Computed values

formation of Ru(CH3O)(OH)F4 from RuOF4 and CH3OH via gas-phase addition by transition-state theory with Eckart tunneling on ωB97M-V//ωB97X-D3(BJ) (remark: not checked against measurements; spin-contaminated; needs a change of spin, so may be far slower; may be far slower at low pressure) => log10 of the rate constant in cm³ molecule⁻¹ s⁻¹ (100 °C, triplet path, high-pressure limit) -25.8, log10 of the rate constant in cm³ molecule⁻¹ s⁻¹ (200 °C, triplet path, high-pressure limit) -23.2, log10 of the rate constant in cm³ molecule⁻¹ s⁻¹ (300 °C, triplet path, high-pressure limit) -21.4, log10 of the rate constant in cm³ molecule⁻¹ s⁻¹ (400 °C, triplet path, high-pressure limit) -20.1
the gas-phase reaction MoO2Br2 + cyclo[NHSiH2NHSiH2] → MoO2(NHSiH2NHSiH2Br)Br, second reactant: a molecular model of a silazane ring of two Si; surface modeled: silicon nitride by transition-state theory with Eckart tunneling on PW6B95-D3(BJ)//ωB97X-D3(BJ) (remark: not checked against measurements; a structure keeps a stray imaginary mode; overstated, as the saddle lies below the reactants) => log10 of the rate constant in cm³ molecule⁻¹ s⁻¹ (100 °C, high-pressure limit) -15.6, log10 of the rate constant in cm³ molecule⁻¹ s⁻¹ (200 °C, high-pressure limit) -15.7, log10 of the rate constant in cm³ molecule⁻¹ s⁻¹ (300 °C, high-pressure limit) -15.7, log10 of the rate constant in cm³ molecule⁻¹ s⁻¹ (400 °C, high-pressure limit) -15.6
gas-phase ligand-exchange reaction CuCl + Si2H6 → CuH + SiH3SiH2Cl by transition-state theory with Eckart tunneling on r2SCAN-D4//ωB97X-D3(BJ) (remark: not checked against measurements) => log10 of the rate constant in cm³ molecule⁻¹ s⁻¹ (100 °C, high-pressure limit) -12.7, log10 of the rate constant in cm³ molecule⁻¹ s⁻¹ (200 °C, high-pressure limit) -11.9, log10 of the rate constant in cm³ molecule⁻¹ s⁻¹ (300 °C, high-pressure limit) -11.4, log10 of the rate constant in cm³ molecule⁻¹ s⁻¹ (400 °C, high-pressure limit) -11.1
the gas-phase protolysis Cu(Me-amd) + N2H4 → Cu(NH2NH) + HMe-amd, HMe-amd: N,N'-dimethylacetamidine, Me-amd: N,N'-dimethylacetamidinate by transition-state theory with Eckart tunneling on r2SCAN-D4//ωB97X-D3(BJ) (remark: the same calculation in ωB97M-V missed its lab check on rates; in ωB97M-V at 300 °C it's limited by the products' separation, so only an upper bound; overstated, as the saddle lies below the reactants; the pair may be trapped as a complex) => log10 of the rate constant in cm³ molecule⁻¹ s⁻¹ (100 °C, high-pressure limit) -15.2, log10 of the rate constant in cm³ molecule⁻¹ s⁻¹ (200 °C, high-pressure limit) -13.7, log10 of the rate constant in cm³ molecule⁻¹ s⁻¹ (300 °C, high-pressure limit) -12.7, log10 of the rate constant in cm³ molecule⁻¹ s⁻¹ (400 °C, high-pressure limit) -11.9
gas-phase abstraction Ir(EtCp)(cod) + H → Ir(cyclo[C(CH2CH2)CHCHCHCH])(cod) + H2, cod: 1,5-cyclooctadiene by transition-state theory with Eckart tunneling on PBE0-D3(BJ)//ωB97X-D3(BJ) (remark: not checked against measurements) => log10 of the rate constant in cm³ molecule⁻¹ s⁻¹ (100 °C, high-pressure limit) -14.4, log10 of the rate constant in cm³ molecule⁻¹ s⁻¹ (200 °C, high-pressure limit) -13.7, log10 of the rate constant in cm³ molecule⁻¹ s⁻¹ (300 °C, high-pressure limit) -13.2, log10 of the rate constant in cm³ molecule⁻¹ s⁻¹ (400 °C, high-pressure limit) -12.8
gas-phase reaction MoOCl4 + B(OH)(OSiH3)2 → MoO(OB(OSiH3)2)Cl3 + HCl, second reactant: a molecular model of boron's hydroxyl; surface modeled: silica by transition-state theory with Eckart tunneling on PBE0-D3(BJ)//ωB97X-D3(BJ) (remark: not checked against measurements) => log10 of the rate constant in cm³ molecule⁻¹ s⁻¹ (100 °C, high-pressure limit) -18.7, log10 of the rate constant in cm³ molecule⁻¹ s⁻¹ (200 °C, high-pressure limit) -18.1, log10 of the rate constant in cm³ molecule⁻¹ s⁻¹ (300 °C, high-pressure limit) -17.6, log10 of the rate constant in cm³ molecule⁻¹ s⁻¹ (400 °C, high-pressure limit) -17.3
gas-phase protolysis Ni(CH2CHCH2)Cp + HI → NiCpI + CH3CHCH2 by transition-state theory with Eckart tunneling on r2SCAN-D4//ωB97X-D3(BJ) (remark: the same calculation in ωB97M-V missed its lab check on rates; needs a change of spin, so may be far slower) => log10 of the rate constant in cm³ molecule⁻¹ s⁻¹ (100 °C, triplet path, high-pressure limit) -23.7, log10 of the rate constant in cm³ molecule⁻¹ s⁻¹ (200 °C, triplet path, high-pressure limit) -21.1, log10 of the rate constant in cm³ molecule⁻¹ s⁻¹ (300 °C, triplet path, high-pressure limit) -19.3, log10 of the rate constant in cm³ molecule⁻¹ s⁻¹ (400 °C, triplet path, high-pressure limit) -18.1
gas-phase protolysis MoH2Cp2 + HCl → MoHCp2Cl + H2 by transition-state theory with Eckart tunneling on r2SCAN-D4//ωB97X-D3(BJ) (remark: the same calculation in ωB97M-V missed its lab check on rates) => log10 of the rate constant in cm³ molecule⁻¹ s⁻¹ (100 °C, high-pressure limit) -26.6, log10 of the rate constant in cm³ molecule⁻¹ s⁻¹ (200 °C, high-pressure limit) -23.6, log10 of the rate constant in cm³ molecule⁻¹ s⁻¹ (300 °C, high-pressure limit) -21.6, log10 of the rate constant in cm³ molecule⁻¹ s⁻¹ (400 °C, high-pressure limit) -20.2
gas-phase proton-transfer reaction BCl3 + NH3 → BCl2NH2 + HCl by transition-state theory with Eckart tunneling on ωB97M-V//ωB97X-D3(BJ) (remark: this method missed its lab check on rates) => log10 of the rate constant in cm³ molecule⁻¹ s⁻¹ (100 °C, high-pressure limit) -15.8, log10 of the rate constant in cm³ molecule⁻¹ s⁻¹ (200 °C, high-pressure limit) -15.2, log10 of the rate constant in cm³ molecule⁻¹ s⁻¹ (300 °C, high-pressure limit) -14.8, log10 of the rate constant in cm³ molecule⁻¹ s⁻¹ (400 °C, high-pressure limit) -14.5
the gas-phase oxidative addition Rh(C2H4)Cp + CH4 → RhH(C2H4)(CH3)Cp by transition-state theory with Eckart tunneling on r2SCAN-D4//ωB97X-D3(BJ) (remark: the same calculation in ωB97M-V missed its lab check on rates; may be far slower at low pressure) => log10 of the rate constant in cm³ molecule⁻¹ s⁻¹ (100 °C, high-pressure limit) -11.3, log10 of the rate constant in cm³ molecule⁻¹ s⁻¹ (200 °C, high-pressure limit) -11.6, log10 of the rate constant in cm³ molecule⁻¹ s⁻¹ (300 °C, high-pressure limit) -11.8, log10 of the rate constant in cm³ molecule⁻¹ s⁻¹ (400 °C, high-pressure limit) -11.9
gas-phase reaction CoCp(CO) + SiH3NHSiH3 → CoH(N(SiH3)2)Cp(CO), second reactant: a molecular model of an imide bridge; surface modeled: silicon nitride by transition-state theory with Eckart tunneling on PBE0-D3(BJ)//ωB97X-D3(BJ) (remark: not checked against measurements; needs a change of spin, so may be far slower) => log10 of the rate constant in cm³ molecule⁻¹ s⁻¹ (100 °C, singlet path, high-pressure limit) -28.2, log10 of the rate constant in cm³ molecule⁻¹ s⁻¹ (200 °C, singlet path, high-pressure limit) -25.8, log10 of the rate constant in cm³ molecule⁻¹ s⁻¹ (300 °C, singlet path, high-pressure limit) -24.2, log10 of the rate constant in cm³ molecule⁻¹ s⁻¹ (400 °C, singlet path, high-pressure limit) -23.0
gas-phase reaction Al(CH3)3 + Si(OH)(CH3)(OSiH3)2 → Al(OSi(CH3)(OSiH3)2)(CH3)2 + CH4, second reactant: a molecular model of a silanol beside a methyl; surface modeled: a low-k organosilicate by transition-state theory with Eckart tunneling on r2SCAN-D4//ωB97X-D3(BJ) (remark: not checked against measurements; overstated, as the saddle lies below the reactants) => log10 of the rate constant in cm³ molecule⁻¹ s⁻¹ (100 °C, high-pressure limit) -10.6, log10 of the rate constant in cm³ molecule⁻¹ s⁻¹ (200 °C, high-pressure limit) -11.8, log10 of the rate constant in cm³ molecule⁻¹ s⁻¹ (300 °C, high-pressure limit) -12.6, log10 of the rate constant in cm³ molecule⁻¹ s⁻¹ (400 °C, high-pressure limit) -13.0
the gas-phase abstraction Pt(MeCp)(CH3)3 + NH2 → Pt(cyclo[C(CH2)CHCHCHCH])(CH3)3 + NH3 by transition-state theory with Eckart tunneling on PBE0-D3(BJ)//ωB97X-D3(BJ) (remark: not checked against measurements) => log10 of the rate constant in cm³ molecule⁻¹ s⁻¹ (100 °C, high-pressure limit) -14.5, log10 of the rate constant in cm³ molecule⁻¹ s⁻¹ (200 °C, high-pressure limit) -14.4, log10 of the rate constant in cm³ molecule⁻¹ s⁻¹ (300 °C, high-pressure limit) -14.2, log10 of the rate constant in cm³ molecule⁻¹ s⁻¹ (400 °C, high-pressure limit) -14.1
vapor-phase abstraction reaction of TaF5 with hydrogen atoms producing TaF4 and HF by transition-state theory with Eckart tunneling on PBE0-D3(BJ)//ωB97X-D3(BJ) (remark: not checked against measurements; strong spin-orbit coupling is left out) => log10 of the rate constant in cm³ molecule⁻¹ s⁻¹ (100 °C, high-pressure limit) -19.5, log10 of the rate constant in cm³ molecule⁻¹ s⁻¹ (200 °C, high-pressure limit) -17.6, log10 of the rate constant in cm³ molecule⁻¹ s⁻¹ (300 °C, high-pressure limit) -16.3, log10 of the rate constant in cm³ molecule⁻¹ s⁻¹ (400 °C, high-pressure limit) -15.4
gas-phase ligand-exchange reaction TiCl4 + Al(C2H5)3 → Ti(C2H5)Cl3 + Al(C2H5)2Cl by transition-state theory with Eckart tunneling on r2SCAN-D4//ωB97X-D3(BJ) (remark: not checked against measurements; overstated, as the saddle lies below the reactants) => log10 of the rate constant in cm³ molecule⁻¹ s⁻¹ (100 °C, high-pressure limit) -13.4, log10 of the rate constant in cm³ molecule⁻¹ s⁻¹ (200 °C, high-pressure limit) -13.9, log10 of the rate constant in cm³ molecule⁻¹ s⁻¹ (300 °C, high-pressure limit) -14.2, log10 of the rate constant in cm³ molecule⁻¹ s⁻¹ (400 °C, high-pressure limit) -14.3
gas-phase conversion of (C5H5)Ni(allyl) to (C5H5)NiH by SiH2Cl2 with release of SiHCl2CH2CHCH2 by transition-state theory with Eckart tunneling on r2SCAN-D4//ωB97X-D3(BJ) (remark: not checked against measurements; needs a change of spin, so may be far slower) => log10 of the rate constant in cm³ molecule⁻¹ s⁻¹ (100 °C, triplet path, high-pressure limit) -27.6, log10 of the rate constant in cm³ molecule⁻¹ s⁻¹ (200 °C, triplet path, high-pressure limit) -24.9, log10 of the rate constant in cm³ molecule⁻¹ s⁻¹ (300 °C, triplet path, high-pressure limit) -23.1, log10 of the rate constant in cm³ molecule⁻¹ s⁻¹ (400 °C, triplet path, high-pressure limit) -21.9